Calculations on substitutional selenium on the antimony site (SeSb) (next to 2 B) in tetragonal In2BSb3 (space group I-4m2, tetragonal) (1 in 15) with DFT (r2SCAN) (remark: doubtful: a missing or small moment may come from starting with too little spin, or none) yield a density of states within about 0.4 eV of the Fermi energy of 0.143 states/eV per atom.
With DFT (PBEsol), we obtain for substitutional platinum on the ruthenium site (PtRu) in cubic LaYRu4 (space group F-43m, cubic) (1 in 16) a density of states within about 0.4 eV of the Fermi energy of 1.262 states/eV per atom.
Calculations on ScPdCu3Ni (space group R3m) with optPBE-vdW yield a density of states within about 0.4 eV of the Fermi energy of 0.485 states/eV per atom and a mixing enthalpy with respect to F-43m ScPdNi4 and F-43m ScPdCu4 of -13.88 meV atom⁻¹.
Calculations on a neutral native copper interstitial (Cu_i) in orthorhombic Sr2Au3CuGa4 (space group C222, orthorhombic) (30-atom cell) with AM05 yield a density of states within about 0.4 eV of the Fermi energy of 0.404 states/eV per atom.
Calculations on orthorhombic Cu2O3 (space group Cmmm, orthorhombic) with DFT (LDA) yield a density of states within about 0.4 eV of the Fermi energy of 0.684 states/eV per atom and a maximum local spin moment of 0.000 μB.
Calculations on hexagonal KHfCl3 (space group P63/mmc, hexagonal) with SCAN (remark: doubtful) yield a density of states within about 0.4 eV of the Fermi energy of 0.334 states/eV per atom.
With optB88-vdW, we obtain for a neutral vacancy on the germanium sublattice (VGe) (9-fold site) in hexagonal BaPd6Ge4 (space group P-6m2, hexagonal) (33-atom cell) a density of states within about 0.4 eV of the Fermi energy of 0.427 states/eV per atom.
With DFT (r2SCAN), we obtain for substitutional lutetium on the yttrium site (LuY) (next to 4 P) in monoclinic Y4AsP2 (space group P21/m, monoclinic) (1 in 16) a density of states within about 0.4 eV of the Fermi energy of 0.536 states/eV per atom.
Calculations on a neutral vacancy on the lanthanum sublattice (VLa) in rhombohedral MgLaPd2 (space group R-3m, rhombohedral) (64-atom cell) with hybrid DFT (HSE06) yield a density of states within about 0.4 eV of the Fermi energy of 0.380 states/eV per atom.
With r²SCAN+SOC, we obtain for orthorhombic VRh2 (space group Fmmm, orthorhombic) a density of states within about 0.4 eV of the Fermi energy of 1.100 states/eV per atom.
With r²SCAN+SOC, we obtain for tetragonal ZrW2MoN2 (space group P4mm, tetragonal) a density of states within about 0.4 eV of the Fermi energy of 0.544 states/eV per atom.
Calculations on a neutral La-on-Ga antisite (next to 7 Ga, 1 La and 6 Zn) in LaZn5Ga7 (space group C2) (26-atom cell) with DFT (r2SCAN) yield a density of states within about 0.4 eV of the Fermi energy of 0.363 states/eV per atom.
With DFT (r2SCAN), we obtain for substitutional indium on the zinc site (InZn) in tetragonal AgZnGa (space group I4mm, tetragonal) (1 in 9) a density of states within about 0.4 eV of the Fermi energy of 0.241 states/eV per atom.
With DFT (PBEsol), we obtain for trigonal NbMo3Al2C2 (space group P3m1, trigonal) a density of states within about 0.4 eV of the Fermi energy of 0.511 states/eV per atom.
With DFT (PBEsol), we obtain for rhombohedral CaBi2RuO6 (space group R3, rhombohedral) a density of states within about 0.4 eV of the Fermi energy of 0.367 states/eV per atom, a spin polarisation of the electronic states near the Fermi level of -68.74 % and a maximum local spin moment of 1.135 μB.
With DFT (r2SCAN), we obtain for tetragonal Hf2ZrCo3 (space group P4/mmm, tetragonal) a density of states within about 0.4 eV of the Fermi energy of 0.494 states/eV per atom, a spin polarisation of the electronic states near the Fermi level of 62.66 % and a maximum local spin moment of 1.443 μB.
With DFT (PBEsol), we obtain for substitutional yttrium on the tungsten site (YW) in monoclinic wolframite-type CuWO4 (1 in 4) (remark: not the ground state; doubtful: the moment doesn't fit the electron count, so bands are partly filled on this k-mesh) a density of states within about 0.4 eV of the Fermi energy of 0.354 states/eV per atom, a spin polarisation of the electronic states near the Fermi level of -6.45 %, a net spin magnetisation per cell of 1.229 μB and a maximum local spin moment of 0.591 μB.
With DFT (PBEsol), we obtain for substitutional tellurium on the bismuth site (TeBi) in cubic CuZnBi (space group F-43m, cubic) (12.5% Te) a density of states within about 0.4 eV of the Fermi energy of 0.317 states/eV per atom.
Calculations on monoclinic TiNb2WC2 (space group Pm, monoclinic) with hybrid DFT (HSE06) yield a density of states within about 0.4 eV of the Fermi energy of 0.308 states/eV per atom.
With rev-vdW-DF2, we obtain for a neutral tellurium antisite on the molybdenum site (TeMo) (site 1 of 3) in monoclinic TaMo3Se6Te2 (space group Cm, monoclinic) (24-atom cell) (remark: doubtful: the average over energy may be far from the value at the Fermi level itself, and can even change the other way) a density of states within about 0.4 eV of the Fermi energy of 0.257 states/eV per atom.
With hybrid DFT (HSE06), we obtain for Co substituting for Ta (4-fold site) in Ta5B2P (space group Fmmm) (1 in 20) a density of states within about 0.4 eV of the Fermi energy of 0.211 states/eV per atom, a spin polarisation of the electronic states near the Fermi level of 4.30 %, a net spin magnetisation per cell of 1.143 μB and a maximum local spin moment of 1.422 μB.
Calculations on orthorhombic Sc4BiTe3 (space group Pmm2, orthorhombic) with hybrid DFT (HSE06) yield a density of states within about 0.4 eV of the Fermi energy of 0.431 states/eV per atom.
With vdW-DF, we obtain for a neutral Pd-on-Cu antisite in Zr2Pd2Cu2GaAl (space group P-4m2) (32-atom cell) a density of states within about 0.4 eV of the Fermi energy of 0.443 states/eV per atom.
With DFT (LDA), we obtain for Hf substituting for Nb (site 1 of 2) in NbIr (space group Pmma) (1 in 12) a density of states within about 0.4 eV of the Fermi energy of 0.875 states/eV per atom.
With DFT (PBEsol), we obtain for a neutral In-on-Al antisite in In3Al2As5 (space group C2/m) (30-atom cell) a density of states within about 0.4 eV of the Fermi energy of 0.459 states/eV per atom.
Calculations on monoclinic Sc4Au2HgAl (space group C2/m, monoclinic) with DFT (LDA) yield a density of states within about 0.4 eV of the Fermi energy of 0.837 states/eV per atom.
Calculations on HfZrO (space group P3m1) with DFT (r2SCAN) yield a density of states within about 0.4 eV of the Fermi energy of 0.256 states/eV per atom.
With hybrid DFT (HSE06), we obtain for Sc6InAl5 (space group C2/m) a density of states within about 0.4 eV of the Fermi energy of 0.356 states/eV per atom.
With DFT (PBEsol), we obtain for hexagonal GdAgGe (space group P-62m, hexagonal) a density of states within about 0.4 eV of the Fermi energy of 0.379 states/eV per atom, a spin polarisation of the electronic states near the Fermi level of -40.72 % and a maximum local spin moment of 6.996 μB.
With TASK, we obtain for a neutral native palladium interstitial (Pd_i) in orthorhombic Zr3Pd3Zn2Al (space group Amm2, orthorhombic) (27-atom cell) a density of states within about 0.4 eV of the Fermi energy of 0.511 states/eV per atom.
Calculations on substitutional aluminum on the indium site (AlIn) in hexagonal Y6PtIn2 (space group P-62m, hexagonal) (1 in 6) with DFT (PBEsol) yield a density of states within about 0.4 eV of the Fermi energy of 1.342 states/eV per atom.
With DFT (PBEsol), we obtain for SrRh4Si3 (space group P4/mmm) a density of states within about 0.4 eV of the Fermi energy of 0.374 states/eV per atom.